Simulation summary

GW (G0W0@PBE) gives B2 RuV (space group Pm-3m, No. 221) (under biaxial strain of +2% in the (110) plane) a DOS near E<sub>F</sub> (about ±0.2 eV) of 1.766 states/eV per atom and a Fermi-surface average of v<sub>F</sub> of 2.550 10⁵ m/s.
r2SCAN meta-GGA predicts that BeLiP (space group P-6m2, No. 187) has a DOS near E<sub>F</sub> (about ±0.2 eV) of 0.164 states/eV per atom and a Fermi-surface average of v<sub>F</sub> of 13.26 10⁵ m/s.
GGA-PBEsol gives CuNi<sub>2</sub>Pd (space group P2/m, No. 10) a mean atomic volume of 11.8 Å³/atom.
r2SCAN+D4 predicts that BaKSb (space group F-43m, No. 216) has a theoretical bandgap of 1.60 eV.
MS1 predicts that PbS<sub>2</sub>Sr (space group P4/mmm, No. 123) has a formation energy from the elements of -1.42 eV per atom.
r2SCAN+D3(BJ) gives Au<sub>2</sub>Se<sub>3</sub>Si (space group Cmc2<sub>1</sub>, No. 36) (constrained to the Au<sub>2</sub>SiS<sub>3</sub> lattice) a lowest optical phonon frequency at Γ (imaginary shown as negative) of 36.21 cm⁻¹.
GGA-PBEsol predicts that HfK<sub>2</sub>SnTe<sub>4</sub> (space group P2/m, No. 10) has a formation energy from the elements of -0.80 eV per atom.
DFT-LDA gives Co<sub>2</sub>InTi (space group Fm-3m, No. 225) a total magnetic moment per atom of 0.21 μ_B/atom.
HSEsol gives AlMoV<sub>2</sub> (space group P4<sub>2</sub>/mmc, No. 131) a DOS near E<sub>F</sub> (about ±0.2 eV) of 0.666 states/eV per atom.
PET-MAD-S 1.6 (machine-learned potential) predicts that ullmannite-type BiIrTe has a mean atomic volume of 23.7 Å³/atom.
HSE06 hybrid DFT predicts that MnRhPtAl (space group F-43m) has a mean atomic volume of 14.2 Å³/atom.
DFT-LDA gives GeLi<sub>2</sub>MgSSe<sub>3</sub> (space group P1, No. 1) a theoretical bandgap of 2.10 eV.
GGA-PBEsol gives AsBa<sub>2</sub>F<sub>2</sub>SbZn<sub>2</sub> (space group P4mm, No. 99) (uniaxial strain ε = -1% along [100]) a total energy per atom referenced to zero strain of 0.321 meV per atom and an axial stress under uniaxial loading (tensile positive) of -0.641 GPa.
GGA-PBEsol gives CaSnSeO6 (space group P312) a m<sub>e</sub>* of 0.46 m_0.
GGA-PBEsol gives F<sub>6</sub>FrOs (space group R-3m, No. 166) an elastic stiffness coefficient c<sub>44</sub> of 2.72 GPa, a max. atomic spin moment m<sub>s</sub> of 1.587 μB, a Poisson's ratio (Hill) of 0.318, a longitudinal wave velocity of the polycrystalline aggregate of 1.857 km s⁻¹, a transverse sound velocity v<sub>t</sub> of the polycrystalline aggregate of 0.960 km s⁻¹ and a Debye temperature from elastic wave velocities of 118.4 K.
r2SCAN meta-GGA predicts that MgPt3Ag2 (space group P-3m1) has a formation energy from the elements of -0.23 eV per atom.